| crystal | case | theory | remark | initial-state Ga 1s binding energy relative to the average for gallium in the defect-free film [eV] | initial-state chemical shift of the Ga 1s XPS binding energy from the same atom's defect-free value [eV] |
|---|---|---|---|---|---|
| a-InGaZnO4 at a low density of 5.53 g/cm³ | Ga atom (bonded to 4 O; 3.65 Å from the defect) at an O vacancy (charge +2; the missing O was bonded to 2 In and 2 Ga; nearest metals In at 2.3 Å, Ga at 2.5 Å, In at 2.6 Å, Ga at 3.0 Å and Ga at 3.3 Å) | r2SCAN | not checked against measurements; a learned potential made the glass; without the cell's charged background, about 0.2 eV higher per unit of positive charge; with the core hole its sign may differ | 0.32 | 0.24 |